{"compound": "Pd", "space_group": "Fd-3m", "measured": "Pd (Fm-3m): bulk modulus 189 GPa (isothermal)", "method": "DFT (PBE)", "incompressibility [GPa]": 149}
{"compound": "ordered MgTe0.75Se0.25", "space_group": "P-43m", "method": "PET-OMat-S+D3(BJ) (machine-learned potential)", "incompressibility [GPa]": 40}
{"compound": "InP", "space_group": "R-3m", "measured": "InP (cubic, F-43m): bulk modulus 71 GPa", "method": "DFT (PBEsol)", "incompressibility [GPa]": 60}
{"compound": "CsCl-type RuSi", "space_group": "Pm-3m", "method": "DFT (PBE)", "incompressibility [GPa]": 254}
{"compound": "MoN7Ti3Zr3", "space_group": "Cm", "method": "MACE-MPA-0 (machine-learned potential)", "incompressibility [GPa]": 250}
{"compound": "B7Ta6W", "space_group": "C2/m", "method": "MACE-MPA-0 (machine-learned potential)", "incompressibility [GPa]": 335}
{"compound": "ThSbSe", "space_group": "P4/nmm", "method": "DFT (PBEsol)", "incompressibility [GPa]": 88}
{"compound": "2H-CSi", "measured": "CSi (phase not stated): bulk modulus 213.1 GPa (ceramic, hot-pressed, sample density 3.177 g/cm3, ultrasonic)", "method": "DFT (PBE)", "incompressibility [GPa]": 213}